Calculated properties

| formula | space group | system | theory | remark | result |
|---|---|---|---|---|---|
| VCoAs | Pnma | (001) surface, 3.4 Å film | DFT (r2SCAN) | - | electronic density of states near the Fermi level (within about 0.2 eV) 0.975 states/eV per atom; degree of spin polarisation around E_F -9.57 %; highest spin moment of any atom 1.260 Bohr magnetons |
| ZrNbCGe | P-3m1, #164 | neutral Ge antisite on the Nb site, 32 atoms per supercell, pure elements as reference | SCAN | doubtful: it includes the strain energy of another functional's geometry | formation energy E_f 4.51 eV |
| SrRuNiO6 | P312, #149 | - | DFT (PBEsol) | - | average volume per atom 12.8 Å³ per atom |
| antiperovskite Sr3GeO | Pnma, #62 | - | rMS-RPBEl | - | calculated energy band gap 0.56 eV |